1. ordered Ga0.2Al0.8As0.4Sb0.6 (Cm): M05-2X lowest photon energy hν with α ≥ 10 μm⁻¹ 4.342 eV, reflectivity at 589 nm 22.25 %, n(589 nm) 2.786, k at 589 nm 0.000, n(193 nm) 3.902, k at 193 nm 3.160
2. Bi3SbSeTe5 (Pm): rev-vdW-DF2 lowest photon energy hν with α ≥ 10 μm⁻¹ 0.965 eV, reflectivity at 589 nm 73.75 %, n(589 nm) 4.527, k at 589 nm 6.200, n(193 nm) 1.689, k at 193 nm 1.198
3. NaHS (Pmc21): PBEsol lowest photon energy hν with α ≥ 10 μm⁻¹ 5.036 eV, reflectivity at 589 nm 8.119 %, n(589 nm) 1.797, k at 589 nm 0.000, n(193 nm) 2.262, k at 193 nm 0.901
4. SnS (P21/m): PBEsol lowest photon energy hν with α ≥ 10 μm⁻¹ 1.156 eV, reflectivity at 589 nm 54.28 %, n(589 nm) 4.896, k at 589 nm 2.842, n(193 nm) 1.071, k at 193 nm 1.975 [experiment: SnS (orthorhombic): refractive index 3.6 (single crystal, infrared, extrapolated to zero wavelength, excluding lattice and free-carrier parts, infrared reflection)]
5. CsO5SbSr2 (Immm): PBEsol lowest photon energy hν with α ≥ 10 μm⁻¹ 3.891 eV, reflectivity at 589 nm 12.44 %, n(589 nm) 2.090, k at 589 nm 0.000, n(193 nm) 2.477, k at 193 nm 0.666
6. magnesium silver gallium sulfide Mg2AgGaS4 (I-42m): r²SCAN+rVV10 lowest photon energy hν with α ≥ 10 μm⁻¹ 3.640 eV, reflectivity at 589 nm 16.79 %, n(589 nm) 2.389, k at 589 nm 0.000, n(193 nm) 2.780, k at 193 nm 1.290
7. SrCdH4F8 (F222): TPSSh lowest photon energy hν with α ≥ 10 μm⁻¹ 8.110 eV, reflectivity at 589 nm 2.838 %, n(589 nm) 1.405, k at 589 nm 0.000, n(193 nm) 1.497, k at 193 nm 0.000
8. ordered Zn0.375Cd0.625Se0.125Te0.875 (Pmm2): PBEsol lowest photon energy hν with α ≥ 10 μm⁻¹ 2.151 eV, reflectivity at 589 nm 31.57 %, n(589 nm) 3.509
9. Bi3O4S8Sb5 (Imm2): EV93 lowest photon energy hν with α ≥ 10 μm⁻¹ 1.024 eV, reflectivity at 589 nm 46.07 %, n(589 nm) 3.436, k at 589 nm 2.410, n(193 nm) 1.195, k at 193 nm 2.077
10. Zn4S3Se (Cm): B1WC lowest photon energy hν with α ≥ 10 μm⁻¹ 4.173 eV, reflectivity at 589 nm 18.80 %, n(589 nm) 2.531, k at 589 nm 0.000, n(193 nm) 3.422, k at 193 nm 1.205
11. SrSnO3 (Imma): PBEsol lowest photon energy hν with α ≥ 10 μm⁻¹ 3.163 eV, reflectivity at 589 nm 15.23 %, n(589 nm) 2.280, k at 589 nm 0.003, n(193 nm) 2.460, k at 193 nm 0.754
12. Li3S3SeV (R3m): TASK lowest photon energy hν with α ≥ 10 μm⁻¹ 2.704 eV, reflectivity at 589 nm 14.90 %, n(589 nm) 2.257, k at 589 nm 0.000, n(193 nm) 0.002, k at 193 nm 0.933
13. zircon LuO4V: PBEsol lowest photon energy hν with α ≥ 10 μm⁻¹ 3.616 eV, reflectivity at 589 nm 17.48 %, n(589 nm) 2.437, k at 589 nm 0.000, n(193 nm) 2.267, k at 193 nm 1.491
14. BeHgPb2S4 (P-42m): r2SCAN lowest photon energy hν with α ≥ 10 μm⁻¹ 1.801 eV, reflectivity at 589 nm 30.36 %, n(589 nm) 3.140, k at 589 nm 0.946, n(193 nm) 1.437, k at 193 nm 1.569
15. lithium gallium sulfide LiGaS2 (I-42d): mBJ lowest photon energy hν with α ≥ 10 μm⁻¹ 4.890 eV, reflectivity at 589 nm 12.79 %, n(589 nm) 2.113, k at 589 nm 0.000, n(193 nm) 2.724, k at 193 nm 1.148
16. ordered CuIn0.5Al0.5S2 (Fmm2): r2SCAN lowest photon energy hν with α ≥ 10 μm⁻¹ 2.750 eV, reflectivity at 589 nm 23.50 %, n(589 nm) 2.849, k at 589 nm 0.286, n(193 nm) 2.185, k at 193 nm 1.458
17. barium yttrium gold telluride BaYAuTe3 (Cmcm): HSE06 lowest photon energy hν with α ≥ 10 μm⁻¹ 2.705 eV, reflectivity at 589 nm 29.83 %, n(589 nm) 3.398, k at 589 nm 0.167, n(193 nm) 1.748, k at 193 nm 1.849
18. HfGe3O8 (P2): HSE06 lowest photon energy hν with α ≥ 10 μm⁻¹ 5.951 eV, reflectivity at 589 nm 10.80 %, n(589 nm) 1.979, k at 589 nm 0.000, n(193 nm) 2.397, k at 193 nm 0.243
19. ZrFe2Sn intermetallic (Fm-3m): r²SCAN+rVV10 lowest photon energy hν with α ≥ 10 μm⁻¹ 1.052 eV, reflectivity at 589 nm 60.98 %, n(589 nm) 4.720, k at 589 nm 3.958, n(193 nm) 1.727, k at 193 nm 2.253
20. Cu2GeSe3 (Cmc21): HLE16 lowest photon energy hν with α ≥ 10 μm⁻¹ 1.071 eV, reflectivity at 589 nm 30.18 %, n(589 nm) 2.776, k at 589 nm 1.283, n(193 nm) 2.161, k at 193 nm 1.162
21. ordered Sn2HgSeS0.5Te1.5 (Pm): PBEsol lowest photon energy hν with α ≥ 10 μm⁻¹ 0.953 eV, reflectivity at 589 nm 52.49 %, n(589 nm) 4.111, k at 589 nm 2.914, n(193 nm) 1.325, k at 193 nm 1.923
22. LiHfRhPb intermetallic (F-43m): HSE06 lowest photon energy hν with α ≥ 10 μm⁻¹ 2.141 eV, reflectivity at 589 nm 47.39 %, n(589 nm) 5.398, k at 589 nm 0.331, n(193 nm) 2.078, k at 193 nm 2.691
23. ordered Cs1.5K0.5H2SSe (P1): PBEsol lowest photon energy hν with α ≥ 10 μm⁻¹ 3.710 eV, reflectivity at 589 nm 10.57 %, n(589 nm) 1.963, k at 589 nm 0.000, n(193 nm) 2.100, k at 193 nm 0.677
24. strontium selenide SrSe3 (P-421m): r²SCAN+rVV10 lowest photon energy hν with α ≥ 10 μm⁻¹ 2.226 eV, reflectivity at 589 nm 32.98 %, n(589 nm) 3.660, k at 589 nm 0.360, n(193 nm) 1.978, k at 193 nm 1.619
25. BC4CuN4 (P-43m): GW (G0W0 from r²SCAN) lowest photon energy hν with α ≥ 10 μm⁻¹ 5.144 eV, reflectivity at 589 nm 7.587 %, n(589 nm) 1.760, k at 589 nm 0.000, n(193 nm) 1.603, k at 193 nm 0.941
26. tetragonal O3PbTi: GW (G0W0 from HSE06) lowest photon energy hν with α ≥ 10 μm⁻¹ 4.896 eV, reflectivity at 589 nm 16.68 %, n(589 nm) 2.381, k at 589 nm 0.000, n(193 nm) 3.057, k at 193 nm 1.421 [experiment: refractive index 2.75 (tetragonal, at 589 nm)]
27. AgBa4Cu3Sb4Sr4 (P-43m): PBEsol lowest photon energy hν with α ≥ 10 μm⁻¹ 0.533 eV, reflectivity at 589 nm 47.38 %, n(589 nm) 3.540, k at 589 nm 2.510, n(193 nm) 0.813, k at 193 nm 1.594
28. ordered Al0.5Ga0.5GeS3 (P312): BEEF-vdW lowest photon energy hν with α ≥ 10 μm⁻¹ 2.276 eV, reflectivity at 589 nm 30.58 %, n(589 nm) 3.471, k at 589 nm 0.097, n(193 nm) 2.432, k at 193 nm 1.920
29. lead zirconium oxide PbZrO3 (R-3c): ωB97X (remark: doubtful: the step to a band edge, which was taken from another method's bands, may not hold here) lowest photon energy hν with α ≥ 10 μm⁻¹ 8.844 eV, reflectivity at 589 nm 10.61 %, n(589 nm) 1.966, n(193 nm) 2.187 [experiment: PbZrO3 (Pbam): refractive index 2.18 (at 589 nm, middle principal value)]
30. ordered ZnAl0.5In0.5NO (Pc): N12-SX lowest photon energy hν with α ≥ 10 μm⁻¹ 3.557 eV, reflectivity at 589 nm 13.65 %, n(589 nm) 2.172, k at 589 nm 0.000, n(193 nm) 2.347, k at 193 nm 0.543
31. O2SYb2 (P-3m1): PBEsol lowest photon energy hν with α ≥ 10 μm⁻¹ 4.526 eV, reflectivity at 589 nm 17.65 %, n(589 nm) 2.449, k at 589 nm 0.000, n(193 nm) 3.053, k at 193 nm 1.245
32. GeO3Sn (R-3): r²SCAN+rVV10 lowest photon energy hν with α ≥ 10 μm⁻¹ 3.392 eV, reflectivity at 589 nm 14.05 %, n(589 nm) 2.199, k at 589 nm 0.000, n(193 nm) 1.836, k at 193 nm 0.646